Task: estimate the RPBE//r2SCAN+rVV10 result for the reaction H(g) → H(surface) on initially bare Pd(111), after adsorbing 11.4 H per nm² (0.79 nm² cell) (remark: r2SCAN+rVV10 missed its lab check; r2SCAN+rVV10's magnetism here may be an artefact).
Answer: average reaction energy from zero to this coverage -2.61 eV

Q: What does HISS give for N_O in amorphous In-Ga oxide (In:Ga = 1:1) (on a threefold O site with In neighbors at 2.05, 2.06 and 2.09 Å in the pristine host, Fermi energy at the conduction band edge, with respect to ½N2 and ½O2) (remark: a learned potential made the glass; not checked against measurements, and a related check on crystals missed; a single hole may be bound too weakly; one site in one model)?
A: The formation energy of the defect in the 0 charge state is 4.73 eV.

Task: estimate the r2SCAN+rVV10 result for La-doped antipolar orthorhombic Pbca HfO2 with 12.5% La on the cation sites and 3.12% charge-compensating O vacancies on the O sites (relaxed lattice parameters and positions (zero stress), one Hf28La4O62 SQS, no configurational averaging) (remark: not checked against measurements).
Answer: energy difference from the polar Pca2_1 phase, E − E(Pca2_1) -4.0 meV per formula unit

Task: estimate the r2SCAN + Boltzmann transport result for fcc Ca (Fm-3m, no. 225).
Answer: electron mean free path at 295 K, ρλ/ρph 21.1 nm and current-weighted electron MFP at 295 K 22.9 nm

Q: What does PBE0-D3(BJ) give for gaseous FeCpCl(CO)2?
A: The smallest Fe-C interatomic distance, central atom to ligand is 1.768 Å, the d_max(Fe-C), center to ligand is 2.111 Å, the Fe-Cl bond length (central atom to ligand) is 2.261 Å, the IAO partial charge of the central Fe atom is 0.74 e and the QTAIM charge on the central Fe is 0.91 e.

Q: What does CCSD(T)//PBE0-D3(BJ) give for the gas-phase reaction SnF2(OH)2 → SnF(OH)2 + F?
A: The bond dissociation enthalpy (BDE) at 298 K is 466.4 kJ/mol.

Q: What does r2SCAN+rVV10 give for a wurtzite-type Al0.75Y0.25N(0001) capacitor with Si-terminated CoSi2(111) electrodes at zero bias (8 cation planes thick, ordered alloy with zigzag chains of the rarer cation, fluorite-type CoSi2 strained to fit the film, abrupt single-domain model, planes counted from the interface that the polarization points away from) (remark: not checked against measurements; an electrode reconstructed)?
A: The DOS at the Fermi level in cation layer 7 is 0.0040 per eV per cation and the DOS at the Fermi level in cation layer 8 is 0.037 per eV per cation.

Q: What does rev-vdW-DF2 give for the reaction SiHN(C(CH3)(NCH3))(CH3)* → SiN(C(CH3)(NCH3))(CH3)* + H* on Si-terminated IrSi(011) (axes b < a < c)?
A: The Si–H distance in the transition state, breaking bond is 1.83 Å, the rigid-slab imaginary frequency at the first-order saddle point, given as a positive number is 318 1/cm, the net QTAIM charge on the adsorbate in the transition state is 0.11 e and the zero-point energy contribution to the forward activation barrier is -0.09 eV.

Q: What does DFT-r2SCAN give for Si substituting for Sc at the coincidence interface of Al3Sc(111) with Ta-terminated WC-type TaN(0001) (one solute atom per 0.87 nm², matched at 1:4 surface cells, rotated by 0°, TaN strained by -1.6% and -1.6%) (remark: not checked against measurements; an idealized interface, with no sites tried inside the TaN; the host has moments that may be an artifact; the conductor would break within itself first)?
A: The impurity segregation energy to the cleaved TaN face from substitutional solution in bulk Al3Sc (negative favours segregation) is -1.62 eV.

Task: estimate the rev-vdW-DF2 result for nitrogen replacing one titanium atom 2.8 Å below the C54 TiSi2(131) surface terminated by silicon and titanium (nitrogen atom shifts off its nominal site on relaxing, crystal axes a < b < c) (remark: this method missed its lab check on pure metals).
Answer: N-on-Ti defect formation energy E_f (chemical potentials: gas-phase NH3 − 3/2 H2 for N, elemental solid for Ti) 3.82 eV and energy of the impurity at this site relative to the same kind of site 4.6 Å deep (negative means more stable here) -0.40 eV

Task: estimate the RPBE on rescaled r2SCAN geometries result for an isolated [111] nanowire with a diameter of 1.06 nm, made of Rh (Fm-3m, no. 225) (temperature 300 K, axial current flow, 42 atoms in the 1D unit cell) (remark: not checked against measurements; functionals differ widely on its moments; the k-mesh may miscount a channel).
Answer: ballistic Landauer conductance at μ − EF = -0.2 eV 7.43 G₀, ballistic Landauer conductance at μ − EF = -0.1 eV 6.49 G₀, ballistic Landauer conductance at μ − EF = +0.1 eV 5.03 G₀ and ballistic Landauer conductance at μ − EF = +0.2 eV 5.17 G₀

Q: What does DFT-r2SCAN give for As on Ga's site near the interface of Al2O3 on As-terminated In0.5Ga0.5As(001) (8.4 Å into the In0.5Ga0.5As from interface 2, the lower As-terminated (001) face of In0.5Ga0.5As against Al2O3, at a site bonded to 4 As) (remark: one site in one model; one charge is only metastable; the same calculation in HSE06 missed its lab check)?
A: The (+2/+1) charge transition level above the VBM of In0.5Ga0.5As is -0.07 eV and the (+1/0) charge transition level above the VBM of In0.5Ga0.5As is 0.22 eV.

Task: estimate the HSE06 on r2SCAN+rVV10 geometries result for V,N-codoped polar orthorhombic Hf0.5Zr0.5O2 (Pca2₁) with V on 12.5% of cation sites and N on 6.25% of anion sites (zero pressure, single Hf14Zr14V4O60N4 SQS realization, uniform (no nucleation or domain walls) switching through the tetragonal phase) (remark: not checked against measurements; the tetragonal structure is distorted).
Answer: activation barrier for ferroelectric switching 77.8 meV per formula unit

Task: estimate the DFT-PBEsol result for wurtzite Al0.75Sc0.25N doped with 12.5% La on the cation sites (relaxed lattice parameters and positions (zero stress), one Al30Sc12La6N48 SQS, no configurational averaging) (remark: the same calculation in HSE06 missed its lab check).
Answer: calculated band-gap energy (counting any defect levels) 2.3 eV

Task: estimate the ωB97M-V//PBE0-D3(BJ) result for the gas-phase reaction Ge(NEt2)2 → GeH(NEt2) + EtN=CHMe (remark: not checked against measurements).
Answer: ΔrH(298 K) 112.0 kJ/mol, reaction Gibbs free energy at 298 K and 1 bar 53 kJ/mol, reaction Gibbs free energy at 500 K and 1 bar 11 kJ/mol and reaction Gibbs free energy at 700 K and 1 bar -32 kJ/mol

Q: What does rev-vdW-DF2 give for Mo(NMe2)4 adsorbed on Co(0001), with a full layer of H in fcc hollows (molecular adsorption, coverage 1.19 nm⁻²) (remark: not checked against measurements)?
A: The adsorption energy, negative when adsorption is favourable is -1.21 eV.

Task: estimate the scalar-relativistic LDA result for an isolated pair of neutral F and Ta atoms (lowest electronic state found, relative to the separate atoms) (remark: not checked against measurements).
Answer: interatomic potential at 0.2 Å 10254.8 eV, interatomic potential at 0.25 Å 6277.2 eV, interatomic potential at 0.3 Å 4055.5 eV, interatomic potential at 0.35 Å 2690.2 eV, interatomic potential at 0.4 Å 1844.9 eV and interatomic potential at 0.45 Å 1306.1 eV

Q: What does r2SCAN+rVV10 give for rocksalt-structured AlN with 16.7% of its cation sites taken by Mg and 16.7% by Hf (relaxed lattice parameters and positions (zero stress), one Al32Mg8Hf8N48 SQS, no configurational averaging)?
A: The effective coordination number of Al is 5.8, the mean bond length around Al is 2.058 Å, the effective coordination number of Hf is 5.9, the mean bond length around Hf is 2.145 Å, the effective coordination number of Mg is 5.8 and the mean bond length around Mg is 2.145 Å.

Task: estimate the ωB97M-V//ωB97X-D3(BJ) result for the gas-phase dissociation W(CO)5(OH2)⁻ (in loosely held pieces) → W(CO)5⁻ + H2O (remark: not checked against measurements).
Answer: energy of dissociation at 0 K 0.27 eV

Q: What does DFT-HSE06 give for cubic Laves phase LaPt2 (r2SCAN-relaxed structure)?
A: The ballistic conductance per unit area across the (001) plane is 0.264 ×10¹⁵ S/m², the ballistic conductance per unit area across the (110) plane is 0.274 ×10¹⁵ S/m² and the ballistic conductance per unit area across the (111) plane is 0.279 ×10¹⁵ S/m².

Q: What does r2SCAN+rVV10 give for the reaction Cl* + H* → HCl(g) (recombinative desorption) at neighbouring atoms of two dimers in one row (Si-Cl and Si-H) on Si(001)-2×1 surface with a single subsurface C atom beneath the reactive site, otherwise clean (periodic surface cell, 2.36 nm²) (remark: this method missed its lab check on barriers; a bare dimer is flat rather than buckled in some state; a state with two lone dangling bonds may have a lower, spin-polarized form)?
A: The energy barrier is 2.84 eV and the ΔE‡_overall, largest rise from any state to a subsequent one, desorption step included is 3.15 eV.

Q: What does rev-vdW-DF2//r2SCAN+rVV10 give for the reaction O-H* + InMe3 → O-InMe2* + CH4 (first ligand exchange) on hydroxylated anatase TiO2(001), OH_t density = 4.7 nm⁻² (t = terminal) (periodic surface cell, 1.28 nm²) (remark: r2SCAN+rVV10 missed its lab check on barriers; other bonds change too)?
A: The reverse barrier from the adsorbed products is 1.46 eV.

Q: What does RPBE on PBEsol geometries give for Ru_Ta at the 1/2⟨111⟩ screw dislocation in Ta (Im-3m, no. 229) (1/2⟨111⟩ dislocation, line along ⟨111⟩, one defect every 8.5 Å along the dislocation) (remark: the same calculation in r2SCAN missed its lab check; only the best place tried, as it's hardly bound or is repelled)?
A: The defect–dislocation binding energy, positive for attraction is -0.02 eV.

Task: estimate the RPBE at r2SCAN's lattice result for Al_{Hf} in m-HfO2 (charge -1, C1 symmetry, atom: the defect's Al, with 6 O as neighbours).
Answer: largest wavenumber from the one-atom partial Hessian (rest of the lattice frozen) 391 1/cm